With r2SCAN, we obtain for MnPt (platinum manganese) [Pmma] a magnetization M of 0.00 μB per atom.

Calculations on Zn₄Cd₂S₅Se [R3m] with PBEsol (remark: without LO-TO splitting) yield a highest phonon wavenumber at q = 0 (without LO–TO splitting) of 339 1/cm.

With DD-RSH-CAM, we obtain for NbCsNa₂O₄ [I4̄2m] (in the Na₂TlNbO₄ lattice) a calculated Eg (direct) of 7.699 eV.

Calculations on Al4NSb3 [I-42m] (+3% uniaxial strain along [110]) with PBEsol yield a lowest optical phonon frequency at Γ (imaginary shown as negative) of 76.07 1/cm.